Simulation summary

## thermal ALD of Ni2Al3 on Al-terminated Ni2Al3(10-11) from NiCp2, then AlI3, then H2, doses: 10 Pa for 2 s then 100 Pa for 10 s then 100 Pa for 10 s, with 5 s purges
a mean-field microkinetic model on RPBE//rev-vdW-DF2 (worse than guessing on published processes) results
remark: this model missed its lab check; the model has no sink for the precursor's carbon, so any that stays limits growth; no growth of Ni2Al3; that may be false, as this functional puts deposition too far uphill
net areal density of Al atoms added per cycle at 100 °C: -0.033 atoms/nm²
net areal density of Ni atoms added per cycle at 100 °C: -0.018 atoms/nm²
net areal density of Al atoms added per cycle at 300 °C: -0.015 atoms/nm²
net areal density of Ni atoms added per cycle at 300 °C: -0.010 atoms/nm²